formula, space group, case, observed, theory, remark, result
Ga₂AlN₃, "Imm2, #44", -, -, r²SCAN, signs depend on the cell's orientation, electrons' part of the Pockels coefficient (r23) 0.52 pm/V; electrons' part of the Pockels coefficient (r51) -0.51 pm/V; electrons' part of the Pockels coefficient (r42) 0.53 pm/V; electrons' part of the Pockels coefficient (r13) -0.51 pm/V; electrons' part of the Pockels coefficient (r33) 0.01 pm/V
Li₂ScIrO₆, "P2₁/c, #14", -, -, r²SCAN, -, field gradient Vzz (Ir) 11.0 ×10²¹ V/m²; field gradient's asymmetry (Ir) 0.92; quadrupole coupling size (Ir) 217 MHz; highest NQR line (Ir) 123 MHz
double perovskite Sr2FeIrO6, C2/m, -, -, r²SCAN+U, -, field gradient Vzz (Ir) 0.54 ×10²¹ V/m²; field gradient's asymmetry (Ir) 0.12; quadrupole coupling size (Ir) 10.6 MHz; highest NQR line (Ir) 5.30 MHz
La₂AgAu₂, "P4/mbm, #127", -, -, r²SCAN, -, field gradient's asymmetry (La) 0.08
Sc₆CrSb₂, "P6̄2m, #189", -, -, r²SCAN + spin-orbit coupling, -, "orbital moments (spins along c, Cr) -0.013 μB; orbital moments (spins along c, Sb) 0.002 μB; orbital moments (spins along a, Cr) -0.013 μB; orbital moments (spins along a, Sb) 0.002 μB"
Ca₂Pt₃Au₄, "Fmmm, #69", 197Au Mössbauer spectrum, -, r²SCAN, -, quadrupole splitting (Au) -2.18 mm/s; field gradient Vzz (Au) -19.5 ×10²¹ V/m²; field gradient's asymmetry (Au) 0.59
Au(111) on SiO2(111) (α-cristobalite structure), -, -, "Au on SiO2 (amorphous): Schottky barrier for electrons 4.1 eV (film, SiO2 electron affinity taken as 0.9 eV, C-V)", r²SCAN+rVV10 with HSE06 band edges, -, electron barrier 3.18 eV
SrPtSbO6, P312, -, -, r²SCAN, -, spin wave stiffness 374 meV Å²; exchange stiffness 1.2 pJ/m